Formula  Case  Functional  Remark  Result
Si0.5Ge0.5 grown pseudomorphically on Si(001)  Ge vacancy (charge 0; 0.7 Å into the Si0.5Ge0.5 from the interface; nearest its centre are Si at 2.0 Å, Ge at 2.0 Å and Si at 2.1 Å) in a stack  PBEsol on HSE06 geometries  atoms' shifts narrowly missed their lab check; one small model of the interface; includes a wider rearrangement of the stack; atoms move off their sites  initial-state contribution to the defect-induced Ge 2p binding-energy shift ΔE_B, averaged over 2 atoms at a distance of 3.6 Å from the defect center 0.10 eV; initial-state contribution to the defect-induced Si 2p binding-energy shift ΔE_B, averaged over 2 atoms at a distance of 3.8 Å from the defect center -0.06 eV; initial-state contribution to the defect-induced Si 2p binding-energy shift ΔE_B, averaged over 6 atoms at a distance of 3.9 Å from the defect center -0.06 eV; Si 2p ΔBE due to the defect (initial state, single atom, r = 4.4 Å from the defect centre) 0.03 eV
Ge(001) with an overlayer of GeO2  Ge dangling bond (backed by two Ge and one O) (charge -1; 0.3 Å into the Ge from the interface; nearest its centre are Ge at 0.0 Å, O at 1.8 Å and Ge at 2.6 Å) in a stack  PBEsol on HSE06 geometries  atoms' shifts narrowly missed their lab check; one small model of the interface  defect-induced initial-state Ge 2p binding-energy shift averaged over 2 atoms 4.2 Å from the defect center (lower-valued of 2 site types at that distance) -0.28 eV; initial-state Ge 2p BE shift due to the defect for the atom with the higher of 2 distinct values 4.2 Å from its center -0.16 eV; Ge 2p ΔBE due to the defect (initial state, single atom, r = 4.3 Å from the defect centre) -0.29 eV